Relaxed structures from a DFT study of these cases:
- bulk polar (Pca21) ZrO2; stress-free
- bulk rutile IrO2; stress-free
- a shorted capacitor of polar (Pca21) ZrO2 (001) between O-ended IrO2(100) electrodes; 8 cation planes thick, rutile IrO2 strained to fit the film, single domain

They can include metastable forms, forms that only their symmetry keeps from distorting, and reference structures, such as a clean host or a free molecule. Many lattices were held, and may come from another functional. Learned potentials proposed many of the starting structures, and made any amorphous part.

A periodic stack of film and electrode (30 Ir, 156 O and 48 Zr atoms), relaxed in r2SCAN+rVV10 with its third lattice vector free:
234
Lattice="5.2694 0 0 0 15.1772 0 2.2644 -0.7325 32.4279" pbc="T T T"
Zr 2.92 12.849 0.106
O 3.561 1.309 0.779
O 1.443 6.574 0.856
O 3.947 3.923 0.969
O 1.355 4.053 1.01
O 1.422 11.573 1.032
O 1.553 14.144 0.975
O 0.887 1.499 1.129
O 4.635 8.969 1.059
O 4.102 11.499 1.12
O 2.027 9.065 1.226
O 4.149 6.493 1.301
O 4.223 14.071 1.265
Zr 2.677 5.202 2.15
Zr 2.577 0.274 2.344
Zr 5.224 2.91 2.336
Zr 0.244 12.795 2.294
Zr 0.437 7.727 2.391
Zr 2.919 10.428 2.504
O 2.032 6.699 3.44
O 4.182 1.589 3.497
O 1.121 4.172 3.515
O 0.977 14.287 3.491
O 1.576 1.63 3.567
O 3.771 4.162 3.598
O 1.8 11.759 3.586
O 1.312 9.196 3.65
O 3.95 9.217 3.7
O 4.434 11.74 3.709
O 3.571 14.347 3.774
O 4.676 6.807 3.857
Zr 5.252 0.311 4.821
Zr 2.696 2.792 4.852
Zr 2.931 7.847 4.909
Zr 5.481 10.345 4.941
Zr 5.397 5.29 4.98
Zr 2.812 12.927 5.004
O 3.704 1.487 6.075
O 1.067 1.566 6.075
O 4.316 4.002 6.132
O 1.691 4.087 6.102
O 1.264 6.613 6.106
O 1.674 14.197 6.131
O 3.879 6.552 6.22
O 1.828 9.128 6.183
O 4.46 9.092 6.194
O 3.865 11.637 6.236
O 1.235 11.66 6.187
O 4.341 14.166 6.196
Zr 2.726 0.242 7.43
Zr 2.771 5.291 7.429
Zr 5.41 12.908 7.435
Zr 5.384 2.77 7.453
Zr 5.493 7.808 7.463
Zr 2.815 10.361 7.49
O 1.73 1.59 8.584
O 3.79 4.007 8.647
O 1.162 4.096 8.64
O 4.347 1.477 8.673
O 1.791 6.619 8.662
O 4.412 6.578 8.718
O 1.232 9.116 8.74
O 3.867 9.112 8.715
O 1.15 14.202 8.665
O 3.77 14.161 8.74
O 1.765 11.63 8.769
O 4.414 11.662 8.782
Zr 5.34 0.196 9.993
Zr 2.775 2.745 9.97
Zr 5.425 5.307 9.974
Zr 2.816 7.861 10.001
Zr 5.463 10.374 10.01
Zr 2.801 12.88 10.026
O 1.126 1.544 11.077
O 4.381 3.985 11.124
O 3.786 1.466 11.248
O 1.728 4.052 11.206
O 1.195 6.606 11.187
O 4.432 9.088 11.2
O 1.692 14.159 11.183
O 3.855 6.571 11.253
O 1.789 9.111 11.311
O 3.828 11.633 11.336
O 4.319 14.129 11.327
O 1.196 11.61 11.385
Zr 2.769 5.318 12.44
Zr 2.709 0.17 12.52
Zr 5.407 2.732 12.48
Zr 5.449 7.888 12.537
Zr 2.79 10.397 12.624
Zr 5.367 12.847 12.605
O 1.836 1.712 13.466
O 3.855 4.007 13.583
O 3.774 8.961 13.637
O 0.964 14.398 13.609
O 1.755 6.63 13.671
O 1.233 4.064 13.778
O 4.373 6.569 13.818
O 4.389 1.522 13.855
O 1.208 9.143 13.875
O 4.395 11.553 13.922
O 1.769 11.715 14.009
O 3.658 14.135 13.967
Zr 2.797 2.774 14.91
Zr 5.436 5.303 14.94
Zr 2.857 7.801 15.04
Zr 5.197 0.098 15.149
Zr 5.855 10.431 15.351
Zr 3.064 12.715 15.373
O 1.25 1.475 15.995
O 4.207 4.09 16.044
O 1.365 6.45 16.145
O 4.441 9.061 16.21
O 1.38 14.029 16.218
O 3.835 1.595 16.41
O 1.611 3.925 16.408
O 4.565 11.67 16.402
O 3.982 6.598 16.456
O 1.84 8.97 16.484
O 4.066 14.196 16.609
O 1.899 11.492 16.674
Zr 2.421 0.385 17.402
Zr 5.33 2.874 17.393
Zr 2.781 5.23 17.511
Zr 5.551 7.613 17.549
Zr 3.365 10.163 17.678
Zr 5.624 12.95 17.864
O 5.899 1.254 18.433
O 3.878 3.882 18.544
O 1.852 6.669 18.598
O 5.246 9.284 18.62
O 3.854 11.796 18.709
O 2.001 14.011 18.677
O 6.392 3.912 19.047
O 4.485 6.472 19.076
O 2.992 1.326 19.232
O 2.727 9.097 19.29
O 6.315 11.631 19.414
O 4.695 14.058 19.442
Ir 6.605 2.137 20.113
Ir 4.801 4.713 20.11
Ir 3.007 -0.412 20.243
Ir 2.938 7.28 20.159
Ir 6.372 9.798 20.219
Ir 4.706 12.302 20.389
O 4.986 2.94 20.964
O 3.169 5.481 20.968
O 6.598 8.007 21.045
O 6.697 0.399 21.06
O 4.805 10.498 21.157
O 3.094 13.037 21.193
O 2.322 2.962 21.601
O 5.805 5.492 21.61
O 4.071 0.408 21.682
O 3.982 7.975 21.681
O 2.182 10.486 21.753
O 5.753 13.033 21.845
Ir 3.944 2.221 22.464
Ir 2.153 4.741 22.465
Ir 5.611 7.237 22.53
Ir 5.679 -0.321 22.568
Ir 3.802 9.727 22.606
Ir 2.092 12.273 22.644
O 3.771 4.001 23.317
O 5.553 1.487 23.358
O 1.978 6.498 23.383
O 5.429 8.984 23.448
O 3.707 11.517 23.474
O 2.003 14.087 23.459
O 2.938 1.473 23.992
O 6.41 3.991 23.974
O 4.605 6.503 24.044
O 2.793 9.005 24.112
O 6.346 11.516 24.122
O 4.67 14.104 24.074
Ir 4.772 4.7 24.846
Ir 3.056 -0.311 24.901
Ir 6.583 2.217 24.855
Ir 2.973 7.226 24.937
Ir 4.746 12.302 24.945
Ir 6.427 9.729 24.965
O 6.711 0.447 25.728
O 4.948 2.927 25.702
O 3.152 5.425 25.749
O 4.756 10.494 25.749
O 6.582 7.908 25.786
O 3.115 13.061 25.753
O 4.096 0.442 26.379
O 2.336 2.934 26.373
O 5.757 5.367 26.375
O 5.789 13.057 26.425
O 3.944 7.977 26.494
O 2.139 10.493 26.483
Ir 5.715 -0.298 27.231
Ir 3.974 2.217 27.243
Ir 2.153 4.692 27.268
Ir 5.576 7.121 27.287
Ir 3.798 9.835 27.338
Ir 2.15 12.333 27.312
O 2.103 14.163 28.019
O 5.619 1.5 28.106
O 3.796 3.979 28.132
O 7.22 6.445 28.162
O 5.456 9.774 28.185
O 3.813 11.648 28.169
O 5.986 8.537 28.394
O 2.99 1.469 28.726
O 4.728 14.139 28.706
O 6.45 3.99 28.797
O 4.533 6.431 28.757
O 2.966 9.156 28.985
O 6.63 11.752 29.013
Ir 3.105 -0.324 29.54
Ir 6.706 2.229 29.641
Ir 4.814 4.709 29.658
Ir 2.986 7.266 29.67
Ir 4.923 12.437 29.685
Ir 6.875 10.082 30.097
O 6.757 0.432 30.472
O 3.151 5.44 30.52
O 3.26 13.129 30.532
O 5.095 2.937 30.571
O 6.794 8.175 30.9
O 5.141 10.785 30.895
O 3.922 0.272 31.226
O 2.542 2.822 31.193
O 5.842 5.437 31.246
O 4.019 8.03 31.187
O 5.998 13.291 31.166
Zr 7.445 -0.588 32.195
Zr 4.536 1.877 32.217
Zr 2.268 4.558 32.198
Zr 5.444 7.136 32.346
Zr 2.848 9.322 32.304
